Computed values

MACE-MPA-0 (machine-learned potential) gives TiGeTe [P4/nmm] (on the lattice of HfGeTe) (remark: without LO-TO splitting) a highest optical phonon frequency at Γ of 221 cm^-1. HSE06 gives AuSn2Sb [R-3m] (+3% biaxial strain in the (0001) plane) (remark: without LO-TO splitting) a highest optical phonon frequency at Γ of 121 cm^-1. HSE06 predicts that the Nb-Co-Zn compound NbCo₂Zn [Fm-3m] (+1.2% biaxial strain in the (001) plane) (remark: doubtful; without LO-TO splitting) has a highest optical phonon frequency at Γ of 232 cm^-1. PET-MAD-S 1.6 (machine-learned potential) gives lanthanum platinum phosphide (LaPtP) [I4₁md] (remark: without LO-TO splitting) a highest optical phonon frequency at Γ of 294 cm^-1.